1. Bi4Ca4RbKCs2 (I4mm): PET-OMat-S (machine-learned potential) polycrystalline shear modulus in the Voigt-Reuss-Hill approximation 7.66 GPa, Hill Young's modulus EH 19.68 GPa, maximum zone-centre vibrational frequency of the computational cell 200.4 1/cm, mixing energy relative to CsRbCa2Bi2 and CsKCa2Bi2 in the P4mm structure 0.183 meV/atom, Poisson's ratio νH in the Hill approximation 0.285, vL (polycrystal) 2.440 km s⁻¹
2. Pt4S3Se5, Bi substituting for Pt (site 4 of 4) in a sheet, 12.5% Bi: r2SCAN meta-GGA thickness excluding van der Waals radii 2.972 angstrom, mean distance between the dopant and its 6 nearest neighbours 2.776 angstrom, areal strain based on area per atom 1.919 %
3. thortveitite-type scandium pyrogermanate, Ti atom occupying a Ge lattice site, 1 in every 6 substituted: r2SCAN meta-GGA substitution energy E_sub -4.43 eV
4. Y8CTe3S3 (R-3m), neutral Y monovacancy (3-fold site), 30-site supercell, all Δμ = 0 relative to the elemental phases: GAM (remark: doubtful: it includes the strain energy of another functional's geometry) E_f 0.77 eV
5. AlScGe (P4/nmm), (100) slab, 15.4 Å thick film: BEEF-vdW work function Φ 4.03 eV
6. MoZr2Ge2 (P4/mbm), (100) slab, 13.6 Å thick film: vdW-DF3-opt2 density of states within about 0.2 eV of the Fermi energy 0.722 states/eV per atom
7. HfNbAu (P4/nmm), (100) surface, 6.8 Å film: MS0 work function Φ 3.71 eV
8. In5N2PAs2 (Imm2), neutral N vacancy, 30-atom cell: DFT (PBEsol) density of states within about 0.4 eV of the Fermi energy 0.169 states/eV per atom
9. BaSi2 (R-3m), Sr substituting for Ba, 1 in 8: HSE06 hybrid DFT (remark: doubtful: it includes the strain energy of another functional's geometry) substitution energy E_sub -0.03 eV
10. Sn2Ag2Ba (I4/mmm), Rb atom occupying a Ba lattice site, 1 in every 5 substituted: r2SCAN meta-GGA density of states within about 0.4 eV of the Fermi energy 0.402 states/eV per atom
11. AlZn2AgLa4 (R-3m): DFT (PBEsol) mean atomic volume 25.8 Å³/atom
12. Co2ZrHf3 (Pmc21), (110) slab, 7.6 Å thick film: DFT (PBEsol) average nearest-neighbor distance ⟨dNN⟩ 2.487 angstrom, z_max − z_min of the slab's atomic positions 6.345 angstrom, shortest interatomic contact 2.400 angstrom
13. α-cristobalite silica (P41212), Fe atom occupying a Si lattice site, 6.25% Fe-doped: HSE06 hybrid DFT calculated largest energy gap near the Fermi level 2.263 eV, calculated E_LUMO − E_HOMO 2.241 eV, total spin moment ms of the cell 4 μB, largest local spin magnetic moment μ_spin 3.246 μB; vs measured: undoped SiO2 (phase not stated): band gap = 9.0 eV (indirect)
14. Ga2IrLa5 (Pbam): r2SCAN meta-GGA enthalpy of formation -0.63 eV per atom
15. cubic titanium disulfide, Zn atom occupying a Ti lattice site, 1 in every 16 substituted: AK13 calculated largest energy gap near the Fermi level 0.242 eV, calculated E_LUMO − E_HOMO 0.000 eV; vs measured: undoped TiS2 (P-3m1): band gap = 0.2 eV (approximate, degenerate semiconductor)
16. AgAuMg2, film, in (110) orientation,, t ≈ 9 Å, outermost Ag atoms replaced with Cd: DFT (PBEsol) (remark: doubtful) density of states within about 0.2 eV of the Fermi energy 0.315 states/eV per atom
17. titanium trichloride (C2/c): r2SCAN meta-GGA total magnetic moment per atom 0.25 Bohr magnetons per atom
18. AlTi2 (P63/mmc), (10-10) slab, 11.7 Å thick film: r2SCAN+rVV10 density of states within about 0.2 eV of the Fermi energy 1.312 states/eV per atom
19. Zn6SeTe5 (Pmm2), Li atom occupying a Zn lattice site (site 1 of 4), 1 in every 12 substituted: DFT (PBEsol) substitution energy E_sub -0.15 eV
20. WZrMn2O8 (Cmmm), (100) slab, 9.7 Å thick film: DFT (PBEsol) (remark: not the ground state) calculated VBM–CBM gap 0.00 eV
21. cesium hexafluoroiodate(V) (R-3), Cl atom occupying a F lattice site, 1 in every 18 substituted: DFT-LDA (remark: doubtful: it includes the strain energy of another functional's geometry) substitution energy E_sub 2.13 eV
22. Fe8N, film, in (101) orientation,, ≈8-Å-thick layer: r2SCAN meta-GGA density of states within about 0.2 eV of the Fermi energy 0.622 states/eV per atom, spin polarisation of the electronic states near the Fermi level -39.70 %, largest local spin magnetic moment μ_spin 2.999 μB
23. Nb2Ta3C2N3 (P3m1), Zr atom occupying a Ta lattice site (site 1 of 3), 1 in every 12 substituted: DFT (PBEsol) density of states within about 0.4 eV of the Fermi energy 0.454 states/eV per atom
24. NiCo2Rb2S4 (Fmmm), (110) slab, 4.9 Å thick film: HSE06 hybrid DFT EA 2.04 eV